At the r2SCAN+rVV10 level, a film of cubic CsAu(110) on tetragonal CuGaS2(110) shows a W_sep of 0.907 J/m^2, a shortest interatomic distance across the interface of 2.44 Å and an interface dipole of -2.95 eV.

According to r2SCAN+rVV10, a film of orthorhombic ZrTe5(010) on TiSi2(001) (Fddd), coincidence cell 2 has a W_sep of 0.928 J/m^2, a shortest interatomic distance across the interface of 2.56 Å and a contact potential difference of 1.13 eV.